Computed values

## orthorhombic CdBa$_{2}$Se$_{3}$ [Pnma], vacancy on the Cd sublattice
the study of a defect (r2SCAN+rVV10, against HSE06's band edges) results
formation energy of the defect with the Fermi level at mid-gap, under growth conditions that favour it: 0.60 eV

## LiMo3O8 [C2/m]
r2SCAN meta-GGA results
maximum local moment m$_{max}$: 1.47 μB
volume magnetization μ$_{0M}$: 0.00 T
energy change from FM to the most stable non-FM ordering: -26 meV per magnetic atom